Simulation summary

| Formula | Symmetry | Case | Theory | Remark | Formation enthalpy [eV/atom] | measured |
|---|---|---|---|---|---|---|
| TaW2ReS8 | P2/m | - | LDA | doubtful: it includes the strain energy of another functional's geometry | -0.8 | - |
| SnLi2F6 | P-31m, trigonal | - | r2SCAN | - | -3.0 | - |
| InS | P63/mmc, hexagonal | started as wurtzite | r²SCAN+rVV10 | - | -0.5 | InS (Pnnm): formation enthalpy -138.1 kJ/mol (298.15 K) |
| Fe2Th | Fd-3m, cubic | spins ferromagnetic | r2SCAN | doubtful: it includes the strain energy of another functional's geometry | 0.2 | - |